First-principles data

compound	space group	case	functional	remark	result	observed
trigonal ordered Zn<sub>0.5</sub>Mg<sub>0.5</sub>GaGe	P3m1	on the lattice of LiMgGa2Ge2	DFT (PBEsol)	-	near-Fermi-level density of states (DOS, window half-width ≈ 0.2 eV) 0.326 states/eV per atom	-
trigonal MoN<sub>3</sub>TiV	P3m1	-	DFT (PBEsol)	-	near-Fermi-level density of states (DOS, window half-width ≈ 0.2 eV) 0.530 states/eV per atom	-
monoclinic GeNbSiTi	Pm	-	r2SCAN+rVV10	-	near-Fermi-level density of states (DOS, window half-width ≈ 0.2 eV) 0.513 states/eV per atom	-
trigonal Ga<sub>4</sub>N<sub>3</sub>Sb	P3m1	at 2 GPa	DFT (LDA)	-	near-Fermi-level density of states (DOS, window half-width ≈ 0.2 eV) 0.144 states/eV per atom	-
Pd2NiPtGe4	Pm	-1.6% biaxial strain in the (001) plane	DFT (LDA)	-	near-Fermi-level density of states (DOS, window half-width ≈ 0.2 eV) 0.330 states/eV per atom; strain energy 4.833 meV atom⁻¹; mean biaxial stress (tension positive) -3.289 GPa	-
alpha-WB	I41/amd	-1% uniaxial strain along [110]	DFT (PBEsol)	doubtful: the average over energy may be far from the value at the Fermi level itself, and can even change the other way	near-Fermi-level density of states (DOS, window half-width ≈ 0.2 eV) 0.300 states/eV per atom	-
hexagonal MoN	P6<sub>3</sub>/mmc	+1.6% uniaxial strain along [0001]	DFT (PBEsol)	-	near-Fermi-level density of states (DOS, window half-width ≈ 0.2 eV) 0.385 states/eV per atom; strain energy 5.390 meV atom⁻¹; stress along the uniaxial loading direction (positive for tension) 11.07 GPa	-
monoclinic InNi<sub>2</sub>Sb	P2<sub>1</sub>	at 4 GPa	DFT (PBEsol)	-	near-Fermi-level density of states (DOS, window half-width ≈ 0.2 eV) 0.467 states/eV per atom	-
Ni3Cu3Sn2	Amm2	-	vdW-DF-cx	-	near-Fermi-level density of states (DOS, window half-width ≈ 0.2 eV) 0.551 states/eV per atom	-
tetragonal Ge<sub>2</sub>Os<sub>2</sub>Th	I4/mmm	-	DFT (LDA)	-	near-Fermi-level density of states (DOS, window half-width ≈ 0.2 eV) 0.547 states/eV per atom	-
hexagonal Cr<sub>3</sub>Mn<sub>3</sub>Pt<sub>2</sub>	P-6m2	-	DFT (r2SCAN)	-	near-Fermi-level density of states (DOS, window half-width ≈ 0.2 eV) 0.983 states/eV per atom	-
cubic Cs	Im-3m	-	optB88-vdW	-	near-Fermi-level density of states (DOS, window half-width ≈ 0.2 eV) 1.291 states/eV per atom; ⟨v<sub>F</sub>⟩ 5.159 10⁵ m/s; Hill-averaged shear modulus G<sub>H</sub> 0.76 GPa; VRH Young's modulus 2.10 GPa; elastic modulus C<sub>11</sub> 3.21 GPa; elastic modulus C<sub>12</sub> 2.89 GPa	shear modulus 0.65 GPa (bcc), Young's modulus 1.69 GPa (bcc), C11 2.47 GPa (bcc, single crystal, 78 K), C12 2.06 GPa (cubic, single crystal, 78 K)
cubic ordered Ga<sub>0.5</sub>Al<sub>0.5</sub>Ru	Fm-3m	-	DFT (LDA)	-	near-Fermi-level density of states (DOS, window half-width ≈ 0.2 eV) 0.800 states/eV per atom; ⟨v<sub>F</sub>⟩ 5.157 10⁵ m/s	-
orthorhombic C<sub>3</sub>NTa<sub>2</sub>W<sub>2</sub>	Fmm2	-	DFT (PBEsol)	-	near-Fermi-level density of states (DOS, window half-width ≈ 0.2 eV) 0.385 states/eV per atom	-
LaAgPbSb	P4/nmm	+4.5% biaxial strain in the (110) plane	DFT (LDA)	-	near-Fermi-level density of states (DOS, window half-width ≈ 0.2 eV) 0.529 states/eV per atom; strain energy 33.37 meV atom⁻¹; mean biaxial stress (tension positive) 4.310 GPa	-
CuAl2	I4/mmm	-	DFT (PBE)	-	near-Fermi-level density of states (DOS, window half-width ≈ 0.2 eV) 0.387 states/eV per atom	-
rhombohedral AlCu<sub>2</sub>Ir	R3m	at 2.5 GPa	LAK	-	near-Fermi-level density of states (DOS, window half-width ≈ 0.2 eV) 0.420 states/eV per atom	-
rutile-type IrO<sub>2</sub>	-	-	DFT (PBE)	-	near-Fermi-level density of states (DOS, window half-width ≈ 0.2 eV) 0.516 states/eV per atom; isotropically averaged Drude plasma energy 3.750 eV; intraband plasma energy for polarisation parallel to the basal plane 4.051 eV; bare c-axis plasma frequency ω<sub>p</sub>,c 3.060 eV; directionally averaged resistivity–mean free path product 12.25 10⁻¹⁶ Ω m²; product of resistivity and electron mean free path in the ab plane 10.93 10⁻¹⁶ Ω m²	-
WMo3	P2/m	-0.75% biaxial strain in the (001) plane	DFT (PBE)	-	near-Fermi-level density of states (DOS, window half-width ≈ 0.2 eV) 0.587 states/eV per atom	-
monoclinic ordered Ta<sub>0.5</sub>Nb<sub>0.5</sub>NiAl<sub>2</sub>	Cm	at 7.5 GPa	DFT (LDA)	-	near-Fermi-level density of states (DOS, window half-width ≈ 0.2 eV) 0.742 states/eV per atom	-
orthorhombic GeMoSi<sub>3</sub>Ti	Amm2	-	WC	-	near-Fermi-level density of states (DOS, window half-width ≈ 0.2 eV) 0.423 states/eV per atom	-
orthorhombic Ag<sub>3</sub>Au<sub>3</sub>Sn<sub>2</sub>	Amm2	-2.4% biaxial strain in the (001) plane	DFT (LDA)	doubtful	near-Fermi-level density of states (DOS, window half-width ≈ 0.2 eV) 0.244 states/eV per atom; strain energy 5.961 meV atom⁻¹	-
hexagonal Br<sub>3</sub>CsHf	P6<sub>3</sub>/mmc	-	DFT (PBE)	-	near-Fermi-level density of states (DOS, window half-width ≈ 0.2 eV) 0.448 states/eV per atom	-
orthorhombic ordered In<sub>0.75</sub>Al<sub>0.25</sub>P<sub>0.75</sub>As<sub>0.25</sub>	Amm2	at 3 GPa	DFT (PBE)	-	near-Fermi-level density of states (DOS, window half-width ≈ 0.2 eV) 0.490 states/eV per atom	-
rhombohedral PbSeTeZn	R3m	-	DFT (PBE)	doubtful	near-Fermi-level density of states (DOS, window half-width ≈ 0.2 eV) 0.095 states/eV per atom	-
FeCo3	C2/m	-	DFT (r2SCAN)	-	near-Fermi-level density of states (DOS, window half-width ≈ 0.2 eV) 0.689 states/eV per atom; ⟨v<sub>F</sub>⟩ 3.910 10⁵ m/s; spin polarization near E<sub>F</sub> -61.92 %; largest atomic spin magnetic moment 2.856 μB	-
tetragonal AsBiFe<sub>2</sub>K	I4mm	+2.25% biaxial strain in the (100) plane	DFT (r2SCAN)	-	near-Fermi-level density of states (DOS, window half-width ≈ 0.2 eV) 0.456 states/eV per atom; spin polarization near E<sub>F</sub> 1.86 %; largest atomic spin magnetic moment 2.379 μB	-
orthorhombic Si<sub>4</sub>W<sub>3</sub>Zr	Pmm2	+1% uniaxial strain along [010]	SCAN	-	near-Fermi-level density of states (DOS, window half-width ≈ 0.2 eV) 0.425 states/eV per atom	-
tetragonal AsSiTa	P4/nmm	-	DFT (r2SCAN)	-	near-Fermi-level density of states (DOS, window half-width ≈ 0.2 eV) 0.235 states/eV per atom	-
trigonal S<sub>2</sub>Se<sub>2</sub>SnV	P3m1	-	r2SCAN+rVV10	-	near-Fermi-level density of states (DOS, window half-width ≈ 0.2 eV) 0.331 states/eV per atom; spin polarization near E<sub>F</sub> 75.29 %; largest atomic spin magnetic moment 1.383 μB	-
orthorhombic O<sub>4</sub>TiV	Cmmm	+0.5% biaxial strain in the (010) plane	DFT (PBEsol)	-	near-Fermi-level density of states (DOS, window half-width ≈ 0.2 eV) 0.480 states/eV per atom; spin polarization near E<sub>F</sub> 98.37 %; largest atomic spin magnetic moment 0.742 μB; strain energy 0.938 meV atom⁻¹; mean biaxial stress (tension positive) 3.019 GPa	-
ordered NbS<sub>1.5</sub>Se<sub>0.5</sub>	-	free-standing 2D crystal	DFT (LDA)	-	near-Fermi-level density of states (DOS, window half-width ≈ 0.2 eV) 0.806 states/eV per atom	-